First-principles data

According to DD-RSH-CAM, the Ce(Mo) defect in 2H-molybdenum(IV) sulfide (remark: a lower state may be missing; not checked against measurements) has a highest stable charge q of 0.00 e. According to DD-RSH-CAM, Nb on In's site in zinc-blende InAs in F-43m (remark: a charge may not be stable; this method missed its lab check) has a highest stable charge q of 2 e. At the r2SCAN with HSE06 band edges level, the Cr(Si) defect in beta-trisilicon tetranitride (remark: this method missed its lab check) shows a highest stable charge q of 1 e and a lowest stable charge state of -2 e. At the HSE06 level, the Bi(Hf) defect in tetragonal hafnium dioxide in No. 137 (remark: this method missed its lab check) shows a highest stable charge q of 1 e and a lowest stable charge state of -1 e. According to DD-RSH-CAM, the Al(Ga) defect in α-gallia in No. 167 (remark: the carriers may be the host's own; a charge may not be stable) has a highest stable charge q of 2 e. According to r2SCAN with HSE06 band edges, the Si(i) defect in orthorhombic zirconium oxide in No. 29 (remark: a lower state may be missing; a further charge may be stable) has a highest stable charge q of 4 e and a lowest stable charge state of 0.00 e. According to r2SCAN+rVV10 with HSE06 band edges, the Co(i) defect in hexagonal boron nitride (remark: a lower state may be missing; a further charge may be stable) has a highest stable charge q of 1 e and a lowest stable charge state of -1 e. At the HSE06 level, the As(O) defect in cubic yttrium(III) oxide in No. 206 (remark: a further charge may be stable; not checked against measurements) shows a highest stable charge q of 5 e and a lowest stable charge state of -1 e. According to r2SCAN with HSE06 band edges, Er on Si's site in 3C-SiC in F-43m (remark: this method missed its lab check) has a highest stable charge q of 1 e and a lowest stable charge state of -1 e. According to HSE06, the As(i) defect in orthorhombic silicon carbodiimide nitride in No. 41 (remark: a lower state may be missing; a further charge may be stable; this method missed its lab check) has a highest stable charge q of 3 e. At the DD-RSH-CAM level, the Co(Ga) defect in α-gallium(III) nitride (remark: a further charge may be stable; this method missed its lab check) shows a highest stable charge q of 0.00 e and a lowest stable charge state of -1 e. According to HSE06, the Sb(Ga) defect in rhombohedral IGZO in No. 160 (remark: a further charge may be stable) has a highest stable charge q of 2 e and a lowest stable charge state of 0.00 e. According to DD-RSH-CAM, the Cu(i) defect in zinc blende aluminium phosphide (remark: a lower state may be missing; this method missed its lab check) has a highest stable charge q of 1 e and a lowest stable charge state of 0.00 e. According to r2SCAN+rVV10 with HSE06 band edges, the Fe(Ga) defect in gallium(III) antimonide-I (remark: this method missed its lab check) has a highest stable charge q of 0.00 e and a lowest stable charge state of -1 e. According to DD-RSH-CAM, the Y(Cd) defect in wurtzite cadmium(II) sulfide (remark: this method missed its lab check) has a highest stable charge q of 1 e and a lowest stable charge state of 0.00 e. According to HSE06, the Ta(Ge) defect in zinc blende GeSi (remark: a charge may not be stable) has a highest stable charge q of 1 e. According to DD-RSH-CAM, Re on Al's site in alpha-Al2O3 in R-3c (remark: the carriers may be the host's own; a charge may not be stable) has a highest stable charge q of 4 e. At the HSE06 level, the As(Si) defect in elemental silicon-I (remark: a further charge may be stable; this method missed its lab check) shows a highest stable charge q of 1 e and a lowest stable charge state of 0.00 e. At the r2SCAN+rVV10 with HSE06 band edges level, the B(Sn) defect in alpha-stannous oxide in No. 129 (remark: this method missed its lab check) shows a highest stable charge q of 1 e and a lowest stable charge state of 0.00 e. At the DD-RSH-CAM level, the Sn(P) defect in cubic gallium(III) phosphide (remark: this method missed its lab check) shows a highest stable charge q of 1 e and a lowest stable charge state of -1 e. According to r2SCAN with HSE06 band edges, the Ar(i) defect in LiNbO3-type lithium metatantalate (remark: the carriers may be the host's own; a lower state may be missing; the guest may have taken a host atom's site) has a highest stable charge q of 4 e and a lowest stable charge state of 0.00 e. At the HSE06 level, the Mg(W) defect in 2H-tungsten disulphide shows a highest stable charge q of 0.00 e and a lowest stable charge state of -2 e. At the r2SCAN with HSE06 band edges level, the As(S) defect in zinc blende ZnS in No. 216 (remark: this method missed its lab check) shows a highest stable charge q of 1 e and a lowest stable charge state of -1 e. According to r2SCAN with HSE06 band edges, the Co(Ge) defect in germanium-I (remark: a further charge may be stable; this method missed its lab check) has a highest stable charge q of 0.00 e and a lowest stable charge state of -1 e.